Benchmark for TlCdF3 (Pm-3m)

Density
- expt.: 7.309 g/cm³ (perovskite (cubic), 298 K, X-ray)
- calculated, r²SCAN: 7.24 g/cm³
- calculated, HSEsol: 7.38 g/cm³
- calculated, r2SCAN+rVV10: 7.37 g/cm³
- calculated, GGA-PBE: 6.86 g/cm³
- calculated, rev-vdW-DF2: 7.11 g/cm³
- calculated, HSE: 7.05 g/cm³

Shear modulus
- expt.: 22.53 GPa (cubic perovskite, 298 K, Hill average of single-crystal elastic constants, ultrasonic pulse)
- expt.: 22.77 GPa (perovskite (cubic), 298 K, Hill average from single-crystal constants, Brillouin scattering)
- expt.: 22.8 GPa
- calculated, r²SCAN: 23 GPa

Bulk modulus
- expt.: 60.93 GPa (cubic perovskite, 298 K, adiabatic, from single-crystal elastic constants, Brillouin scattering)
- expt.: 59.93 GPa (perovskite (cubic), 298 K, adiabatic, ultrasonic pulse)
- calculated, r²SCAN: 70 GPa